HSE predicts that rhombohedral NaSbTe2 in R3m has a cell volume per atom of 32 Å^3/atom.